First-principles data

cubic MgHfPd2 (Fm-3m, cubic) | r²SCAN-L | volume: 17.1 Å³ per atom
tetragonal InAl4As4Sb (I-4m2, tetragonal), biaxially strained by +0.8% in the (001) plane | r2SCAN meta-GGA | volume: 25.4 Å³ per atom